DFT results

Task: estimate the MACE-MPA-0 (machine-learned potential) result for MnFeSi4 (space group I422, no. 97).
Answer: cell volume per atom 12.5 Å3/atom

Task: estimate the rSCAN result for Sc2InN3 (space group Immm, no. 71).
Answer: calculated Eg (direct) 2.056 eV